1. rhombohedral PtCoO2(01-12) deposited on rhombohedral RbIO3(11-20): r2SCAN+rVV10 (remark: this method failed a lab check: work of separation) work of separation per unit area 1.14 J m⁻²
2. hexagonal BaNiO3(10-10) deposited on rhombohedral Fe2O3(01-12): r2SCAN+rVV10 work of separation per unit area 0.92 J m⁻², minimum interfacial distance 2.04 Å, interface dipole potential -2.32 eV
3. tetragonal Li2CN2(101) deposited on cubic GaAs(110): r2SCAN+rVV10 work of separation per unit area 0.33 J m⁻², minimum interfacial distance 2.03 Å, interface dipole potential -1.36 eV
4. trigonal SrMg2Sb2(0001) deposited on cubic AgBr(111): r2SCAN+rVV10 work of separation per unit area 0.98 J m⁻², minimum interfacial distance 2.66 Å, interface dipole potential -1.03 eV
5. Fm-3m ThGe(100) on P4/nmm HfSiS(001): r2SCAN+rVV10 work of separation per unit area 0.92 J m⁻², minimum interfacial distance 2.42 Å, ΔΦ (ThGe relative to HfSiS) -0.76 eV
6. Fm-3m NbN(100) on P-4m2 Si3Ge(112) [diamond structure (110)]: r2SCAN+rVV10 (remark: this method failed a lab check: work of separation) work of separation per unit area 1.90 J m⁻²
7. orthorhombic NiSi(001) deposited on cubic C(100): r2SCAN+rVV10 (remark: this method failed a lab check: work of separation) work of separation per unit area 3.31 J m⁻²
8. P63mc CdS(10-10) on P21/c SrNb2O6(101): r2SCAN+rVV10 work of separation per unit area 0.62 J m⁻², minimum interfacial distance 2.26 Å, interface dipole potential 0.11 eV